{"compound": "orthorhombic magnesium tetraboride (MgB4)", "space_group": "Pnma", "observed": "formation enthalpy = -105.1 kJ/mol, or -0.2179 eV/atom (298 K)", "method": "DFT (r2SCAN)", "formation energy [eV atom⁻¹]": -0.17}
{"compound": "orthorhombic PtGaSi2", "space_group": "Cmcm", "method": "DFT (r2SCAN)", "formation energy [eV atom⁻¹]": -0.40}
{"compound": "SrCuIn4", "space_group": "Cmcm", "system": "no spin", "method": "DFT (r2SCAN)", "formation energy [eV atom⁻¹]": -0.34}
{"compound": "Mg3SnP2Se2", "space_group": "Pmmm", "method": "r2SCAN+rVV10", "formation energy [eV atom⁻¹]": -0.87}
{"compound": "PdGaF7", "space_group": "C2", "method": "r2SCAN+rVV10", "formation energy [eV atom⁻¹]": -2.07}
{"compound": "rhombohedral tellurium (Te)", "space_group": "R-3m", "observed": "Te (amorphous): formation enthalpy = 2.7 kcal/mol (298 K, relative to crystalline Te)", "method": "r2SCAN+D4", "formation energy [eV atom⁻¹]": 0.07}
{"compound": "orthorhombic Sr3Co2O5Br2", "space_group": "Cmce", "method": "r2SCAN+U+rVV10", "formation energy [eV atom⁻¹]": -2.20}
{"compound": "triclinic Na2FeAlMo2O10", "space_group": "P-1", "method": "r2SCAN+U", "formation energy [eV atom⁻¹]": -2.14}
{"compound": "orthorhombic CuMgV2O6", "space_group": "Amm2", "method": "r2SCAN+U", "formation energy [eV atom⁻¹]": -2.25}
{"compound": "monoclinic TaWTe5", "space_group": "P21/m", "system": "without spin polarization", "method": "r2SCAN+rVV10", "formation energy [eV atom⁻¹]": -0.19}
{"compound": "tetragonal Be2AlPN4", "space_group": "I-42m", "method": "DFT (r2SCAN)", "formation energy [eV atom⁻¹]": -1.29}
{"compound": "monoclinic molybdenum monoxide (MoO)", "space_group": "P21/m", "method": "DFT (r2SCAN)", "formation energy [eV atom⁻¹]": -1.48}